First-principles data

Formula  Symmetry  Case  Functional  Remark  Result
RuAl2  No. 139  point defect Pt_Al, 1 out of 18  SCAN  -  computed gap between the highest occupied and lowest unoccupied levels 0.000 eV
Pb4Sn2S5Se  No. 6  -  TM  -  computed gap between the highest occupied and lowest unoccupied levels 0.095 eV
Cd2Sn2PSb3  No. 5  point defect Bi_Cd, doped with 25% bismuth  HSE06  -  computed gap between the highest occupied and lowest unoccupied levels 0.000 eV
rutile (titania)  -  point defect La_Ti, doped with 25% lanthanum  HSE06  -  computed gap between the highest occupied and lowest unoccupied levels 2.580 eV; net spin magnetization integrated over the cell 1 Bohr magnetons; largest local magnetic moment (spin contribution) 0.815 Bohr magnetons
Hf3Se2  -  neutral Se vacancy in a sheet, 20-atom cell  N12  -  computed gap between the highest occupied and lowest unoccupied levels 0.000 eV
Mg2CdHg4Te7  No. 8  point defect As_Te (site 5 of 7), 1 out of 21  r²SCAN+D3(BJ)-ATM  -  computed gap between the highest occupied and lowest unoccupied levels 0.000 eV
Ca2CdBi2  Cmc21  In substituting for Cd, 1 in 6  HSE06  -  computed gap between the highest occupied and lowest unoccupied levels 0.000 eV
Cu2CdSnTe4  No. 121  point defect Ca_Cu, 1 out of 8  HSE06  doubtful: the run may have ended in a false, metastable or unconverged electronic or spin state  computed gap between the highest occupied and lowest unoccupied levels 0.000 eV
AlIn14Ga9Se24  No. 157  -  rVV10  -  computed gap between the highest occupied and lowest unoccupied levels 0.000 eV
ordered Sn0.3125Ge0.3125Si0.375  No. 8  point defect Sb_Ge (site 2 of 5), doped with 20% antimony  PBEsol+D3  -  computed gap between the highest occupied and lowest unoccupied levels 0.000 eV
Ba5Pd2Sn  No. 69  point defect Sr_Ba (site 3 of 3), 1 out of 20  LDA  -  computed gap between the highest occupied and lowest unoccupied levels 0.000 eV
Ga4Al2AsSb5  P1  B substituting for Ga (site 2 of 4), 1 in 12  r²SCAN+SOC  doubtful: the k-points may have missed a band edge, or a crossing of bands  computed gap between the highest occupied and lowest unoccupied levels 0.061 eV